r2SCAN+rVV10 predicts that a freestanding Hf$_{0.5}$Zr$_{0.5}$O$_2$ membrane with ($\bar{1}$11) faces and 6 cation layers, derived from the monoclinic P21/c polymorph (Hf and Zr in alternate planes, bare, doped with 1 Si for Hf per 44 Å² cell, dopants in the outermost cation layer) (remark: not checked against measurements; the k-mesh can miss a band edge) has an ionisation energy I for the face near the dopant sites of 7.54 eV, an ionization energy at the surface far from the dopants of 6.83 eV, an electron affinity (E$_{vac}$ − E$_C$), near-dopant face of 3.57 eV, an electron affinity of the far surface of 2.87 eV and a calculated band-gap energy (counting any surface states) of 3.97 eV. one-shot HSE06 on r2SCAN+rVV10 orbitals and geometries gives a free-standing (010) film of 6 cation layers cut from polar orthorhombic (Pca21) HfO2 (polar axis c, at +3% biaxial strain, bare) (remark: not checked against measurements; it may have no barrier to the lower form; only metastable; the k-mesh can miss a band edge) an ionisation energy (mean of both faces) of 8.19 eV, an electron affinity χ (two-surface average) of 2.85 eV and a calculated band-gap energy (counting any surface states) of 5.34 eV. HSE06 on r2SCAN+rVV10 geometries predicts that a slab model of the orthorhombic Pca21 ZrO$_2$ (110) surface (free-standing, 8 cation layers) (c as the polar axis, biaxial strain of -1.5%, no adsorbates) (remark: this method missed its lab check; the k-mesh can miss a band edge) has an E$_{vac}$ − E$_{VBM}$(bulk) averaged over both surfaces of 6.78 eV. one-shot HSE06 on r2SCAN+rVV10 orbitals and geometries gives a substrate-free Hf$_{0.5}$Zr$_{0.5}$O$_2$ film 4 cation layers thick, cut parallel to the (111) plane of the non-polar Pbcn crystal (hkl relative to a 4.9 Å × 5.7 Å × 5.2 Å cell, alternating Hf and Zr cation planes, unpassivated) (remark: not checked against measurements; it may have no barrier to the lower form; only metastable; the k-mesh can miss a band edge) an ionization potential (IP) at the face with the higher vacuum level of 7.79 eV, an ionisation energy on the lower-vacuum-level side of 7.67 eV, an E$_{EA}$ on the high-vacuum-level side of the film of 2.29 eV, an electron affinity E$_{ea}$ of the termination with the lower vacuum energy of 2.17 eV and a calculated band-gap energy (counting any surface states) of 5.50 eV. one-shot HSE06 on r2SCAN+rVV10 orbitals and geometries gives an unsupported (100) thin film of β-phase (C2/m) Ga$_2$O$_3$ with a thickness of 6 cation layers (orientation referred to a 12.2 Å × 3.0 Å × 5.8 Å cell, 2×1 periodic cell, after adsorption of 2 HF per 35 Å² on each face) (remark: this method missed its lab check; sensitive to the arrangement of H; the k-mesh can miss a band edge) an E$_{vac}$ − E$_{VBM}$(bulk) averaged over both surfaces of 8.48 eV. r2SCAN+rVV10 predicts that a (100)-cut slab of alpha-PbO$_2$-type TiO$_2$ (Pbcn) with 8 cationic layers and vacuum on both sides (indices based on a 4.5 × 5.5 × 4.9 Å unit cell, bare surfaces) (remark: not checked against measurements; the k-mesh can miss a band edge) has an ionisation energy (mean of both faces) of 8.14 eV, an electron affinity χ (two-surface average) of 5.11 eV and a calculated band-gap energy (counting any surface states) of 3.04 eV. one-shot HSE06 on r2SCAN+rVV10 orbitals and geometries gives an unsupported 4-cation-layer slab model of the rutile (P42/mnm) GeO$_2$ (101) surface (nothing adsorbed on either face) (remark: not checked against measurements; the k-mesh can miss a band edge) an ionisation energy (mean of both faces) of 8.68 eV, an electron affinity χ (two-surface average) of 5.30 eV and a calculated band-gap energy (counting any surface states) of 3.38 eV. r2SCAN+rVV10 predicts that a slab model of the orthorhombic Pca21 HfO$_2$ (001) surface (free-standing, 6 cation layers) (polar along c, 1×2 in-plane supercell, 2 ion pairs adsorbed (OH⁻ on the positive side, H⁺ on the negative side), 2 substitutional scandium on hafnium sites and 1 oxygen vacancy per 52 Å² supercell, dopants in the cation plane nearest the positive polar surface) (remark: not checked against measurements; sensitive to the arrangement of H; the k-mesh can miss a band edge) has an ionisation potential at the positive polar surface of 6.65 eV, an IE of the P⁻ face of 5.64 eV, a P+ surface electron affinity of 2.66 eV, an E$_{vac}$ − E$_{CBM}$ at the negative polar face of 1.65 eV and a calculated band-gap energy (counting any surface states) of 3.99 eV.